DFT-PBEsol gives AuInSn [Amm2] (-1% uniaxial strain along [001]) a density of states within about 0.4 eV of the Fermi energy of 0.373 states/eV per atom, a strain energy per atom of 0.627 meV atom⁻¹ and a σ (uniaxial, tension positive) of -0.519 GPa.